Relaxed structures from a DFT study of randomly placed Cu atoms on W sites in W (Im-3m); 6.0 per 100 lattice sites

They can include metastable forms, forms that only their symmetry keeps from distorting, and reference structures, such as a clean host or a free molecule. Many lattices were held, and may come from another functional. Learned potentials proposed many of the starting structures, and made any amorphous part.

A periodic cell (12 Cu and 188 W atoms), relaxed in PBEsol with the lattice free:
200
Lattice="-3.1252 -6.259 -12.5259 3.1307 -12.5272 6.2661 -14.0873 -1.564 4.7028" pbc="T T T"
W -4.697 -7.865 -10.964
W -6.258 -9.395 -9.387
W -3.122 -9.395 -9.386
W -6.255 -6.258 -9.394
W -3.129 -6.26 -9.399
W -4.691 -10.955 -7.863
W -1.566 -14.093 -7.82
W -7.832 -10.996 -7.827
W -1.564 -10.961 -7.828
W -14.088 -7.867 -7.827
W -10.957 -7.827 -7.827
W -7.824 -7.835 -7.827
W -4.688 -7.82 -7.828
W -4.692 -4.663 -7.827
W -6.253 -15.654 -6.262
W -3.118 -15.648 -6.299
W -12.527 -12.54 -6.27
W -9.389 -12.524 -6.261
W -6.248 -12.527 -6.258
W -3.125 -12.526 -6.258
W -15.656 -9.389 -6.265
W -12.519 -9.398 -6.258
W -6.259 -9.391 -6.262
W -3.125 -9.394 -6.254
W -12.518 -6.262 -6.262
W -9.385 -6.258 -6.253
W -6.254 -6.258 -6.257
W -3.126 -6.253 -6.267
W -9.386 -9.39 -6.25
W -7.779 -17.222 -4.686
Cu -4.674 -17.2 -4.697
W -1.597 -17.233 -4.695
W -14.084 -14.09 -4.698
W -10.951 -14.087 -4.695
W -7.819 -14.091 -4.728
W -4.686 -14.126 -4.686
W -1.562 -14.094 -4.659
W -14.083 -10.96 -4.727
W -7.825 -10.96 -4.698
W -4.69 -10.965 -4.7
W -1.56 -10.959 -4.694
W -10.954 -10.943 -4.693
W -14.084 -7.826 -4.69
W -10.953 -7.786 -4.689
W -7.83 -7.824 -4.694
W -4.696 -7.828 -4.69
W -1.55 -7.824 -4.69
W -7.86 -4.695 -4.701
W -4.696 -4.699 -4.693
W -1.55 -4.693 -4.658
W -9.389 -18.786 -3.133
W -6.255 -18.789 -3.129
W -12.518 -15.654 -3.131
W -9.388 -15.656 -3.125
W -3.117 -15.653 -3.126
W 0.011 -15.651 -3.121
W -6.254 -15.648 -3.125
W -12.519 -12.525 -3.132
W -9.386 -12.528 -3.123
W -6.252 -12.527 -3.125
W -3.115 -12.524 -3.125
W 0.011 -12.516 -3.106
W -15.644 -9.389 -3.123
W -12.513 -9.388 -3.121
W -9.386 -9.395 -3.088
W -6.259 -9.389 -3.122
W -3.126 -9.39 -3.121
W 0.004 -9.386 -3.112
W -15.651 -6.258 -3.118
W -12.523 -6.258 -3.124
W -9.379 -6.272 -3.075
W -6.26 -6.258 -3.124
W -3.131 -6.26 -3.134
W -6.256 -3.129 -3.129
W -3.133 -3.108 -3.134
W -14.084 -17.221 -1.555
W -10.954 -17.236 -1.556
W -4.693 -17.22 -1.597
W -14.082 -14.088 -1.553
W -10.953 -14.094 -1.558
W -7.812 -14.092 -1.567
W -4.648 -14.087 -1.56
W -14.085 -10.954 -1.564
W -10.957 -10.967 -1.566
W -7.816 -10.97 -1.565
W -4.689 -10.958 -1.553
W -1.564 -10.96 -1.562
W -14.081 -7.821 -1.553
W -10.943 -7.822 -1.551
W -1.558 -7.794 -1.558
W -14.085 -4.693 -1.559
W -10.965 -4.681 -1.595
W -7.814 -4.681 -1.567
W -4.657 -4.696 -1.56
Cu -1.563 -4.686 -1.58
W -1.569 -1.607 -1.568
W -7.822 -17.223 -1.528
Cu -1.531 -14.056 -1.531
W -7.825 -7.822 -1.543
W -4.687 -7.825 -1.542
W -12.53 -18.788 -0.006
W -12.521 -15.658 0.009
W -6.249 -15.657 0.006
W -9.387 -15.646 0.01
W -3.113 -15.648 0.006
W 0.007 -15.633 0.008
W -12.51 -12.52 0.012
W -9.388 -12.486 0.022
W -6.25 -12.525 0.006
W -3.104 -12.519 0.004
Cu -0.025 -12.548 -0.02
W -12.473 -9.387 0.01
Cu -9.389 -9.411 -0.001
W -6.288 -9.389 0.009
W -3.133 -9.388 0.007
W -0.009 -9.429 0.041
W -6.295 -6.253 0.004
W -0.001 -6.268 -0.005
W -12.483 -6.249 0.006
Cu -9.403 -6.218 0.001
W -3.129 -6.245 0.006
W -9.392 -3.167 0.005
W -6.26 -3.131 0.002
W -3.111 -3.146 0.001
W 0.034 -3.126 0
W -1.563 -14.089 1.548
W -10.918 -17.224 1.573
Cu -7.812 -17.233 1.582
W -10.952 -14.092 1.577
W -7.826 -14.126 1.57
W -4.694 -14.081 1.572
W 1.559 -14.098 1.564
W -10.955 -10.962 1.576
W -7.822 -10.974 1.576
W -1.568 -10.965 1.563
W -4.694 -10.949 1.575
W -14.076 -7.824 1.57
W -10.936 -7.826 1.563
W -7.839 -7.826 1.55
W -4.695 -7.827 1.602
W -1.57 -7.784 1.554
W -14.078 -4.697 1.568
W -10.968 -4.685 1.602
W -7.814 -4.685 1.568
W -4.655 -4.689 1.566
Cu -1.549 -4.706 1.595
W -7.825 -1.562 1.564
W -4.694 -1.534 1.563
W -12.545 -15.657 3.138
W -9.396 -15.651 3.142
W -6.256 -15.652 3.138
W -12.528 -12.529 3.138
W -6.258 -12.522 3.14
W -3.124 -12.528 3.136
W -0.001 -12.483 3.099
W -12.521 -9.387 3.142
W -9.393 -9.395 3.105
W -6.259 -9.383 3.136
W -3.082 -9.4 3.126
Cu -0.023 -9.398 3.121
W -12.572 -6.273 3.132
W -9.395 -6.272 3.091
W -6.26 -6.265 3.129
W -3.132 -6.268 3.14
W 0.004 -6.315 3.142
W -12.528 -3.128 3.134
W -9.39 -3.135 3.136
W -6.258 -3.134 3.137
W -9.394 -12.522 3.177
W -11.004 -14.091 4.703
W -7.835 -14.087 4.702
W -4.695 -14.075 4.702
W -1.561 -14.09 4.694
W -1.57 -10.97 4.737
W 1.566 -10.976 4.705
W -10.971 -10.944 4.704
W -7.83 -10.95 4.704
W -4.694 -10.918 4.696
W -10.941 -7.785 4.697
W -7.79 -7.828 4.699
Cu -4.686 -7.838 4.692
W -1.601 -7.822 4.712
Cu -10.953 -4.722 4.692
W -7.863 -4.702 4.7
W -9.391 -15.616 6.268
W -12.489 -12.521 6.268
Cu -9.402 -12.525 6.268
W -6.296 -12.534 6.269
W -3.137 -12.525 6.267
W 0.001 -12.534 6.251
W 3.128 -12.527 6.262
W -12.524 -9.388 6.268
W -9.4 -9.431 6.256
W -6.258 -9.398 6.266
W -12.567 -6.272 6.27
W -10.975 -14.09 7.83
W -7.832 -14.093 7.836
W -11.005 -10.955 7.843
W -7.826 -10.959 7.84
W -9.393 -12.526 9.367

A periodic cell (12 Cu and 188 W atoms), relaxed in PBEsol with the lattice free:
200
Lattice="0.0043 -6.2556 -12.5212 -12.5276 -6.2555 3.1345 -6.2692 12.5239 -6.2647" pbc="T T T"
W -7.871 4.693 -17.224
W -12.536 3.105 -15.678
W -9.412 3.133 -15.675
W -6.267 3.136 -15.66
W -6.266 6.268 -15.675
Cu -12.518 0.014 -15.644
W -17.246 -1.55 -14.093
W -14.096 -1.563 -14.084
W -10.952 -1.57 -14.084
W -7.825 -1.558 -14.087
W -4.692 -1.606 -14.1
W -17.222 1.575 -14.118
W -14.103 1.575 -14.086
W -10.965 1.585 -14.089
W -7.839 1.571 -14.098
W -4.702 1.558 -14.091
W -10.966 4.704 -14.131
W -7.84 4.705 -14.096
W -4.701 4.705 -14.079
W -12.533 0.011 -12.56
W -6.263 -3.156 -12.522
W -15.664 -3.123 -12.525
W -12.527 -3.122 -12.525
W -9.394 -3.131 -12.528
W -3.136 -3.145 -12.522
W -15.663 0.01 -12.53
W -9.399 0.007 -12.528
W -6.262 -0.004 -12.52
W -3.131 -0.003 -12.522
W -15.667 3.139 -12.532
W -12.535 3.138 -12.53
W -9.4 3.143 -12.524
W -6.269 3.136 -12.528
W -9.4 6.271 -12.521
W -6.27 6.267 -12.531
W -10.943 -7.859 -10.998
W -14.086 -7.82 -10.96
W -7.805 -7.82 -10.963
Cu -4.762 -7.756 -11.032
W -14.092 -4.687 -10.957
W -10.952 -4.708 -10.961
W -7.805 -4.702 -10.965
W -4.682 -4.722 -10.987
W -1.555 -4.705 -10.966
W -14.096 -1.554 -10.953
W -10.964 -1.565 -10.957
W -7.831 -1.569 -10.958
W -4.7 -1.57 -10.962
W -1.564 -1.568 -10.958
W -14.1 1.578 -10.954
W -10.967 1.574 -10.952
W -7.833 1.567 -10.96
W -4.7 1.584 -10.95
W -14.094 4.713 -10.958
W -10.964 4.706 -10.971
W -7.832 4.705 -10.953
W -7.788 7.837 -10.965
W -17.233 1.577 -10.93
W -4.704 4.743 -10.918
W -12.52 -9.401 -9.408
W -9.384 -9.395 -9.412
W -12.526 -6.264 -9.394
W -9.391 -6.267 -9.408
W -6.269 -6.268 -9.413
W -3.142 -6.262 -9.406
W -15.666 -3.123 -9.389
W -12.529 -3.125 -9.388
W -9.393 -3.128 -9.392
W -6.252 -3.133 -9.39
W -3.126 -3.137 -9.382
W -15.664 0.01 -9.393
W -12.531 0.011 -9.397
W -9.397 0.01 -9.378
W -6.262 -0.001 -9.387
W -3.133 -0.004 -9.387
W -15.667 3.146 -9.393
W -12.532 3.146 -9.387
W -6.27 3.131 -9.397
W -9.398 3.152 -9.389
W -12.537 6.273 -9.351
W -9.408 6.311 -9.391
W -6.288 6.278 -9.389
W -6.318 9.454 -9.38
W -4.698 7.806 -7.867
W -10.955 -7.826 -7.843
W -7.82 -7.815 -7.833
W -14.093 -4.692 -7.822
W -10.957 -4.689 -7.821
W -7.824 -4.687 -7.826
W -4.695 -4.694 -7.835
W -1.561 -4.685 -7.825
W -14.098 -1.551 -7.815
W -10.963 -1.554 -7.813
W -7.826 -1.559 -7.818
W -4.692 -1.555 -7.819
W -1.56 -1.556 -7.824
Cu -17.238 1.581 -7.8
W -14.137 1.583 -7.821
W -10.977 1.574 -7.818
W -7.838 1.575 -7.82
W -4.698 1.604 -7.81
W -17.212 4.689 -7.815
W -14.097 4.714 -7.825
W -10.945 4.704 -7.832
W -7.797 4.705 -7.817
Cu -4.71 4.712 -7.839
W -7.827 7.829 -7.832
W -10.959 7.853 -7.831
W -12.524 -9.385 -6.265
W -9.391 -6.255 -6.262
W -6.26 -6.257 -6.258
W -15.656 -3.127 -6.257
W -12.527 -3.116 -6.252
W -9.397 -3.118 -6.254
W -6.26 -3.126 -6.254
W -15.656 0.019 -6.251
W -12.522 0.018 -6.257
W -9.404 3.136 -6.252
W -3.133 3.138 -6.251
W -15.664 3.155 -6.254
W -12.537 3.183 -6.262
W -15.635 6.27 -6.271
Cu -12.517 6.284 -6.276
W -9.44 6.265 -6.267
W -9.407 9.399 -6.299
W -6.27 9.401 -6.271
W -12.523 -6.252 -6.243
W -3.135 -3.124 -6.217
W -9.388 0.012 -6.22
W -6.264 0.003 -6.244
W -3.121 0.006 -6.246
W -6.271 3.129 -6.248
W -6.281 6.269 -6.249
W -10.959 -7.816 -4.688
W -14.093 -4.685 -4.684
W -10.958 -4.685 -4.675
W -7.825 -4.683 -4.686
W -4.688 -4.686 -4.692
W -14.138 -1.554 -4.68
W -10.979 -1.56 -4.668
W -7.836 -1.557 -4.668
W -1.555 -1.554 -4.693
W -4.695 -1.55 -4.677
W -14.097 1.576 -4.699
W -10.969 1.566 -4.677
W -7.83 1.563 -4.681
W -4.695 1.572 -4.651
W -17.224 4.713 -4.696
W -14.082 4.713 -4.701
W -10.983 4.718 -4.705
W -7.838 4.702 -4.696
W -4.692 4.694 -4.73
W -14.132 7.838 -4.702
W -7.84 7.829 -4.702
W -4.705 7.829 -4.716
W -10.966 7.857 -4.705
W -12.526 -9.369 -3.126
W -12.524 -6.242 -3.079
W -9.395 -6.234 -3.124
W -12.509 -3.115 -3.124
W -9.381 -3.089 -3.122
W -6.211 -3.121 -3.125
Cu -3.127 -3.118 -3.12
W -15.657 0.013 -3.123
W -12.508 0.016 -3.129
Cu -9.435 -0.044 -3.072
W -6.296 -0.005 -3.113
W -3.109 -0.05 -3.125
W -15.661 3.143 -3.137
W -9.4 3.095 -3.13
W -6.271 3.113 -3.116
W -3.14 3.105 -3.119
W -12.535 3.175 -3.131
W -3.138 6.25 -3.13
W -15.635 6.26 -3.149
W -9.44 6.25 -3.14
W -6.284 6.255 -3.129
W -7.825 -4.683 -1.561
W -14.062 -1.562 -1.563
W -7.815 -1.573 -1.561
Cu -10.936 -1.526 -1.57
W -1.55 -1.536 -1.554
W -10.965 1.545 -1.559
W -14.097 1.563 -1.57
W -7.819 1.568 -1.554
W -1.564 1.569 -1.565
W -14.084 -4.682 -1.541
W -10.95 -4.652 -1.536
W -4.701 -1.543 -1.534
Cu -4.74 1.491 -1.525
Cu -12.474 -6.227 0.026
W -6.267 -3.152 -0.006
W -12.539 -3.146 -0.005
W -9.383 -3.126 -0.009
W -12.517 0.003 -0.009
W -9.351 0.002 -0.019
Cu -6.224 0.005 -0.018
W -3.116 -0.011 -0.003
Cu -10.991 -4.727 1.514
W -12.515 -6.256 3.095

A periodic cell (12 Cu and 188 W atoms), relaxed in PBEsol with the lattice free:
200
Lattice="0.0038 12.5214 6.2618 0.0001 6.263 -12.528 -15.6529 -0.0038 -0.0018" pbc="T T T"
W -9.394 6.264 -12.525
W -6.257 6.257 -12.518
W -3.131 6.263 -12.525
W -0.005 6.266 -12.522
W -10.959 7.829 -10.956
W -7.822 7.831 -10.964
W -1.571 7.835 -10.95
W -4.689 7.873 -10.959
W -14.101 7.842 -10.946
W -12.524 6.262 -9.396
W -9.383 6.255 -9.392
W -6.25 6.261 -9.36
W -3.125 6.258 -9.395
W -0.005 6.301 -9.396
W -12.557 9.396 -9.402
W -9.397 9.391 -9.398
W -6.254 9.383 -9.386
W -3.086 9.381 -9.378
W -15.646 12.486 -9.378
W -9.386 12.515 -9.394
W -6.258 12.526 -9.386
W -3.1 12.527 -9.388
Cu -0.079 9.48 -9.345
W -4.659 10.957 -7.871
W -14.087 4.7 -7.833
W -10.954 4.699 -7.835
W -7.825 4.694 -7.825
W -4.685 4.692 -7.829
W -1.558 4.701 -7.831
W -14.111 7.842 -7.832
W -10.966 7.832 -7.83
W -7.832 7.822 -7.823
W -4.692 7.831 -7.827
W -1.567 7.851 -7.824
W -14.073 10.957 -7.834
W -10.958 10.958 -7.827
W -7.813 10.954 -7.834
Cu -1.516 10.988 -7.797
W -14.11 14.073 -7.835
W -10.958 14.073 -7.833
W -7.826 14.083 -7.837
W -4.694 14.078 -7.839
W -1.57 14.059 -7.801
W -15.612 3.129 -6.266
W -9.427 3.134 -6.264
W -3.118 3.137 -6.272
W -6.261 3.172 -6.266
W -12.516 6.225 -6.258
W -9.361 6.258 -6.262
Cu -6.235 6.267 -6.268
W -3.169 6.265 -6.269
W -0.011 6.27 -6.265
W -15.639 9.416 -6.292
W -12.522 9.396 -6.273
W -9.382 9.39 -6.263
W -6.246 9.351 -6.266
W -3.106 9.398 -6.271
W -6.256 12.507 -6.264
W -3.143 12.52 -6.266
Cu -0.038 12.497 -6.289
W -12.555 12.562 -6.273
W -15.599 15.64 -6.275
Cu -12.524 15.625 -6.259
W -6.262 15.645 -6.268
W -3.103 15.637 -6.272
W -9.43 15.651 -6.267
W -12.524 18.759 -6.266
W -9.402 12.521 -6.232
Cu -1.486 14.021 -4.782
W -14.091 4.704 -4.699
W -10.956 4.698 -4.696
W -7.825 4.699 -4.698
W -1.567 4.703 -4.698
W -14.086 7.836 -4.709
W -10.959 7.825 -4.703
W -7.824 7.817 -4.691
W -4.686 7.833 -4.654
W -1.556 7.833 -4.699
W -14.106 10.961 -4.704
W -10.965 10.956 -4.706
W -7.825 10.956 -4.703
W -4.692 10.963 -4.719
W -1.578 10.984 -4.732
W -14.119 14.072 -4.681
W -10.963 14.086 -4.697
W -7.812 14.093 -4.71
W -4.655 14.09 -4.7
W -14.093 17.221 -4.704
W -10.963 17.218 -4.695
W -7.826 17.22 -4.697
W -4.69 17.224 -4.702
W -1.561 17.187 -4.694
W -4.688 4.69 -4.649
W -12.524 3.132 -3.164
W -6.265 6.257 -3.176
W -15.643 12.513 -3.16
W -3.119 12.516 -3.154
W -9.391 3.135 -3.131
W -6.264 3.122 -3.147
W -3.128 3.12 -3.141
W -0.003 3.135 -3.123
W -12.521 6.257 -3.094
W -9.387 6.271 -3.131
W -3.128 6.262 -3.14
W 0 6.266 -3.129
W -12.521 9.389 -3.132
W -9.387 9.425 -3.131
W -6.258 9.402 -3.145
W -3.127 9.401 -3.146
W -0.007 9.394 -3.144
W -12.484 12.523 -3.141
Cu -9.396 12.524 -3.139
W -6.29 12.525 -3.138
W -15.64 15.647 -3.148
W -9.391 15.611 -3.135
W -3.115 15.641 -3.146
W -12.523 15.651 -3.145
W -6.259 15.653 -3.136
W -14.092 1.566 -1.556
W -10.963 1.566 -1.559
W -7.829 1.568 -1.565
W -4.698 1.604 -1.566
W -1.566 1.571 -1.56
W -14.107 4.689 -1.562
W -10.942 4.695 -1.567
W -7.776 4.699 -1.562
Cu -4.694 4.682 -1.59
W -1.616 4.703 -1.561
W -14.105 7.827 -1.579
W -10.939 7.822 -1.571
W -7.766 7.818 -1.562
Cu -4.703 7.845 -1.579
W -1.615 7.821 -1.566
W -4.691 10.913 -1.575
W -14.085 10.956 -1.577
W -10.958 10.955 -1.568
W -7.82 10.951 -1.568
W -1.557 10.956 -1.578
W -14.09 14.077 -1.574
W -10.961 14.09 -1.575
W -7.824 14.089 -1.569
W -4.688 14.076 -1.576
W -1.561 14.09 -1.606
W -9.387 3.136 -0.002
W -6.249 3.134 0.004
W -3.13 3.148 0.001
W -0.003 3.137 0.036
W -12.523 3.16 -0.007
W -6.232 6.238 -0.019
W -3.16 6.249 -0.011
W -15.626 6.253 0.002
Cu -12.534 6.254 0
W -9.419 6.255 -0.004
W -12.524 9.355 0.008
W -9.388 9.383 -0.007
W -6.261 9.389 0.001
W -3.12 9.39 0.002
W 0.001 9.382 -0.005
W -15.647 12.515 -0.013
W -12.522 12.543 -0.005
W -9.39 12.521 -0.043
W -6.258 12.535 -0.007
W -3.127 12.524 -0.005
Cu -12.518 15.643 -0.015
W -4.695 7.787 1.531
W -1.563 14.089 1.55
W -14.117 4.699 1.585
W -10.948 4.694 1.574
W -7.771 4.695 1.565
Cu -4.685 4.684 1.613
W -1.628 4.705 1.567
W -14.096 7.813 1.572
W -10.955 7.824 1.56
W -7.814 7.813 1.554
W -1.568 7.813 1.569
W -14.085 10.946 1.561
W -7.83 10.95 1.564
W -4.695 10.94 1.557
W -1.558 10.95 1.567
W -10.959 10.952 1.558
W -14.087 14.083 1.572
W -10.951 14.081 1.57
W -7.82 14.084 1.558
W -4.692 14.081 1.557
W -12.521 6.258 3.099
W -9.386 9.386 3.128
W -6.252 9.387 3.131
W -3.127 9.38 3.135
W -0.007 9.373 3.133
W -12.52 12.52 3.129
W -9.383 12.521 3.123
W -6.254 12.52 3.128
W -3.127 12.514 3.136
W -0.003 12.52 3.133
W -12.522 9.381 3.166
W -14.087 10.95 4.695
W -1.558 10.947 4.705
W -10.96 10.954 4.691
W -7.821 10.954 4.7
W -4.69 10.962 4.693
